Simulation summary

| Compound | Space group | Case | Method | Remark | Surface energy [J/m2] |
|---|---|---|---|---|---|
| hexagonal Hf3Ru3GeSb2 | P-62m, no. 189 | (10-10)-oriented surface | DFT-r2SCAN | - | 1.57 |
| tetragonal NbSe4 | P4/mcc, no. 124 | (2 1 0)-oriented surface | DFT-r2SCAN | - | 0.11 |
| ZrNbSb | Pnma | (210) surface | DFT-r2SCAN | - | 1.36 |
| monoclinic Ag2CdGeTe2S2 | C2, no. 5 | (2 0 1)-oriented surface | r²SCAN+rVV10 | - | 0.46 |
| orthorhombic Zr6Sb2N | Amm2, no. 38 | (1 0 2)-oriented surface | DFT-r2SCAN | perhaps lowered by a distortion | 1.18 |
| cubic Ca6PbO8 | Fm-3m, no. 225 | (2 1 1)-oriented surface | DFT-r2SCAN | - | 1.43 |
| Cu2AlBSe4 | I-4 | (110) surface | DFT-r2SCAN | perhaps lowered by a distortion | 0.76 |
| rhombohedral Zn3Al2Te6 | R3, no. 146 | (10-17)-oriented surface | r²SCAN+rVV10 | - | 0.54 |
| orthorhombic SnSe3 | Cmcm, no. 63 | (1 5 1)-oriented surface | r²SCAN+rVV10 | perhaps lowered by a distortion | 0.14 |
| trigonal Sc2NH | P3m1, no. 156 | (0001)-oriented surface | DFT-PBEsol | - | 1.00 |
| tetragonal Pd2Ag2Al | I4/mmm, no. 139 | (1 0 5)-oriented surface | DFT-PBEsol | - | 1.40 |
| Cs2NaMoCl6 double perovskite | Fm-3m, no. 225 | (2 1 0)-oriented surface | r²SCAN+U+rVV10 | - | 0.39 |
| Ho2NiAl8 | P4/mmm | (112) surface, no spin | DFT-r2SCAN | - | 1.34 |
| orthorhombic TiNiSi | - | (0 1 3)-oriented surface, spin polarisation off | DFT-r2SCAN | - | 2.47 |
| monoclinic K2Pb2Te3 | C2/c, no. 15 | (0 1 0)-oriented surface | r²SCAN+rVV10 | - | 0.28 |
| trigonal Nd2CuIn3 | P3m1, no. 156 | (01-12)-oriented surface | DFT-r2SCAN | - | 0.99 |
| orthorhombic Cs2Te3 | Cmc21, no. 36 | (1 1 1)-oriented surface | DFT-r2SCAN | - | 0.16 |
| tetragonal La2Mn3ZnGe4 | P42/mcm, no. 132 | (1 0 0)-oriented surface | DFT-r2SCAN | - | 1.27 |
| hexagonal Pu2Sn | P63/mmc, no. 194 | (11-20)-oriented surface | DFT-r2SCAN | - | 0.92 |
| hexagonal MnNb3Se6 | P6322, no. 182 | (0001)-oriented surface | r²SCAN+rVV10 | - | 0.68 |
| A-site-ordered perovskite CaCu3V4O12 | - | (1 0 0)-oriented surface | DFT-r2SCAN | - | 1.21 |
| Nb5Si3 | I4/mcm | (211) surface | DFT-r2SCAN | - | 2.63 |
| TlCu15Zn8Ge8S32 | P-4 | (112) surface | DFT-r2SCAN | may be polar | 0.50 |
| trigonal Cr2ZrO8 | P-3m1, no. 164 | (0001)-oriented surface, spin polarisation off | r²SCAN+rVV10 | - | 0.21 |